According to DFT (PBEsol), Cl randomly substituted for Si in orthorhombic NiSi (space group No. 62) (Si-site fraction 6%, overall site fraction 3.1/100) has an rms displacement u_rms of atoms from their lattice sites of 0.08 Å and a largest principal strain against the perfect crystal at equal volume, in any cell, uncertain by up to 2 points of 0.9 %.